First-principles data

1. Ni<sub>3</sub>Pt<sub>6</sub>NbSc<sub>2</sub> in C2/m: DFT-r2SCAN mean Sc–neighbor distance (12 nearest neighbors) 2.754 Å, mean Nb–neighbor distance (12 nearest neighbors) 2.729 Å
2. YScCu2Si2 in Imm2: DFT-r2SCAN mean Sc–neighbor distance (12 nearest neighbors) 2.957 Å